Calculations on In2Al2P3Sb (space group Amm2) (Ima2 order) with rev-vdW-DF2 yield a bulk elastic modulus of 61 GPa. With LDA, we obtain for Mo<sub>5</sub>W<sub>3</sub> (space group P2/m) (remark: doubtful) a DOS within ~0.2 eV of E<sub>F</sub> of 0.504 states/eV per atom.